formula, system, functional, shortest Sc–C distance [Å], shortest Sc–Cl distance [Å]
gaseous Sc(vinyl)Cl2⁻, "doublet, rearranged, anion of: dichloro(vinyl)scandium", ωB97X-D3(BJ), 2.256, 2.415